Simulation summary

HISS run on CoNiZn2 in P4/mmm finished: V/N = 12.5 Å3/atom
rVV10 run on SrCdAsI in R-3m, +2% biaxial strain in the (0001) plane finished: lowest zone-center optical phonon frequency (negative if imaginary) = 26.24 cm-1
DFT-LDA run on ordered Cd0.5Hg0.5S0.25Te0.75 in Pmm2 finished: V/N = 31.3 Å3/atom
r2SCAN meta-GGA run on Ag3NbS2TeSe in Cm, -1% biaxial strain in the (001) plane finished: V/N = 28.8 Å3/atom